Simulation summary

compound, symmetry, case, method, remark, magnetic moment [μB per atom]
Co2Ag2Ru, I4mm, -, AM05, -, 0.5
MnNiS2O8, P-3m1, -, mTASK, -, 0.6
SrFe2O6, P-31m, -, optB86b-vdW+SOC, not the ground state, 0.7
Ti4MnAg3, P4/mmm, -, r²SCAN, -, 0.3
CoAu2Ga2, P3m1, -, OFR2, -, 0.2
Mn3Al2Si, Cmmm, on the lattice of Mn3Al2Ge, r²SCAN, -, 1.3
D019 MoCo3, -, "+1% biaxial strain in the (0001) plane, other dimensions held", PBEsol, -, 0.2
NiTi, P31m, -, r²SCAN, -, 0.2
ZrVS3Se, Pm, +1.5% uniaxial strain along [010], rVV10, -, 0.2
SrReF6, R-3, -, LDA, -, 0.4
HfCrAl6, P4/mmm, spins parallel, PBEsol, -, 0.2
RhCoPtAl, Pmmm, spins up-up-down, HSE06, -, 0.2
SrNi3O4, Cmmm, -, PBEsol+U, -, 0.2
Mo6Co7 mu phase, -, +0.8% uniaxial strain along [0001], PBEsol, -, 0.1
ScMn2P2, I4/mmm, -, r²SCAN, doubtful: it relaxed to a cell whose proportions differ from the given one's by over 8%, 0.9
EuNi4Sb2, I4/mcm, -, r²SCAN, -, 1.0